Simulation summary

1. Mg2CdZnSe4 [P3m1], Sb substituting for Cd, 1 in 4: HISS (remark: doubtful) calculated widest band gap in the vicinity of the Fermi level 0.579 eV
2. Pd2Ti [I4/mmm], (001) facet, 8.6 Å film: r²SCAN surface energy per unit area 1.80 J/m2